Computed values

With rev-vdW-DF2, we obtain for intralayer interstitial Fe in free-standing monolayer MoS2 (2H phase) (remark: the same atoms are lower as another defect; its spin or shape changed in this method; not checked against measurements) a binding energy of the free neutral atom to the sheet (positive if bound) of 0.47 eV.

With r2SCAN+rVV10, we obtain for free-standing single layer of 1T-SnS2 with one adsorbed tin atom (remark: depends on the cell's size; not checked against measurements) a binding energy of the free neutral atom to the sheet (positive if bound) of 2.58 eV.

Calculations on an adatom of H on free-standing monolayer 2H-MoSe2 with HSE06 (remark: the same atoms are lower as another defect; not checked against measurements) yield a binding energy of the free neutral atom to the sheet (positive if bound) of 0.52 eV.

Calculations on interstitial S inside the layer in free-standing monolayer GaS with r2SCAN+rVV10 (remark: not checked against measurements) yield a binding energy of the free neutral atom to the sheet (positive if bound) of 2.79 eV.

Calculations on an adatom of Sc on free-standing monolayer 2H-WS2 with r2SCAN+rVV10 (remark: not checked against measurements) yield a binding energy of the free neutral atom to the sheet (positive if bound) of 1.89 eV.

With r2SCAN+rVV10, we obtain for intralayer interstitial Fe in free-standing monolayer WSe2 (2H phase) (remark: the same atoms are lower as another defect; not checked against measurements) a binding energy of the free neutral atom to the sheet (positive if bound) of 1.08 eV.

With HSE06, we obtain for free-standing single layer of 1T-HfSe2 with one adsorbed hafnium atom (remark: depends on the cell's size; not checked against measurements) a binding energy of the free neutral atom to the sheet (positive if bound) of 4.15 eV.

With HSE06, we obtain for a single-atom S adsorbate on the Se face of unsupported Janus 2H WSSe monolayer (remark: the same atoms are lower as another defect; not checked against measurements) a binding energy of the free neutral atom to the sheet (positive if bound) of 1.31 eV.

Calculations on a single-atom O adsorbate on the S face of unsupported Janus 2H MoSSe monolayer with HSE06 (remark: not checked against measurements) yield a binding energy of the free neutral atom to the sheet (positive if bound) of 3.06 eV.

Calculations on interstitial Ti inside the layer in free-standing monolayer 1T-PtSe2 with r2SCAN+rVV10 (remark: not checked against measurements) yield a binding energy of the free neutral atom to the sheet (positive if bound) of 5.70 eV.

With rev-vdW-DF2, we obtain for F_ad on free-standing ML h-BN (remark: not checked against measurements) a binding energy of the free neutral atom to the sheet (positive if bound) of 2.03 eV.

With HSE06, we obtain for isolated aluminum adatom on an unsupported 2H-MoTe2 monolayer (remark: not checked against measurements) a binding energy of the free neutral atom to the sheet (positive if bound) of 1.34 eV.

With r2SCAN+rVV10, we obtain for an adatom of Cl on free-standing monolayer antimonene (buckled honeycomb) (remark: not checked against measurements) a binding energy of the free neutral atom to the sheet (positive if bound) of 2.02 eV.

Calculations on an adatom of O on free-standing monolayer ZrNCl (β) with rev-vdW-DF2 (remark: the same atoms are lower as another defect; not checked against measurements) yield a binding energy of the free neutral atom to the sheet (positive if bound) of 1.88 eV.

With rev-vdW-DF2, we obtain for substrate-free 1L black phosphorus (phosphorene) with one adsorbed H atom (remark: not checked against measurements) a binding energy of the free neutral atom to the sheet (positive if bound) of 1.53 eV.

Calculations on the intralayer interstitial Se_i in unsupported monolayer GaSe with r2SCAN+rVV10 (remark: not checked against measurements) yield a binding energy of the free neutral atom to the sheet (positive if bound) of 2.02 eV.